{"compound": "sodium samarium chloride Na3SmCl6", "space_group": "R3", "method": "r2SCAN meta-GGA", "theoretical density [g/cm3]": 2.70, "signed distance to the hull of all other phases (positive above) [meV atom⁻¹]": 12}
{"compound": "intermetallic Ru2CrSn", "space_group": "Fm-3m", "method": "r2SCAN meta-GGA", "compression modulus [GPa]": 220}
{"compound": "Sc6SbS4", "space_group": "Cmcm", "method": "r2SCAN+rVV10", "V/N [Å3/atom]": 19.2}
{"compound": "pyrochlore Pt2Nd2O7", "method": "HSE06 with spin-orbit coupling where it matters, over all directions", "remark": "without spin-orbit coupling", "conduction-band effective mass [m0]": 0.92}
{"compound": "intermetallic Sc2ZrCo", "space_group": "Cmcm", "method": "r2SCAN meta-GGA", "V/N [Å3/atom]": 20.1}
{"compound": "V2SiO5", "space_group": "I41/amd", "method": "r2SCAN meta-GGA", "largest atomic magnetic moment [μ_B]": 1.43, "magnetization [T]": 0.00, "energy of the lowest non-ferromagnetic order relative to the ferromagnetic state [meV per magnetic atom]": -73}
{"compound": "iron aluminum silicide Fe5Al2Si", "space_group": "I4/mmm", "method": "r2SCAN meta-GGA", "V/N [Å3/atom]": 12.2}
{"compound": "AgAlTe2", "space_group": "I-42d", "method": "r2SCAN+rVV10, without spin-orbit coupling, over all directions", "conduction-band effective mass [m0]": 0.15}